Calculated properties

When the reaction Si2H6(g) → Si2H5* + H* (dissociative adsorption; Si2H5 goes to the Si rest atom and H to the Si adatom) at an adatom and the nearest rest atom (bare Si and bare Si) on adatom-reconstructed clean Si(111)-2×2 (lateral cell area of 1.54 nm²) is calculated with transition-state theory on RPBE//r2SCAN+rVV10 (remark: r2SCAN+rVV10 missed its lab check on barriers; a lower path may exist), the log₁₀ of the rate of crossing the barrier from the gas, per free site, in s⁻¹, at p = 1 Torr and T = 400 °C is -5.0, the log₁₀ of the rate of crossing the barrier from the gas, per free site, in s⁻¹, at p = 1 Torr and T = 600 °C is -3.3, the log₁₀ of the rate of crossing the barrier from the gas, per free site, in s⁻¹, at p = 1 Torr and T = 800 °C is -2.2 and the log₁₀ of the rate of crossing the barrier from the gas, per free site, in s⁻¹, at p = 1 Torr and T = 1000 °C is -1.4.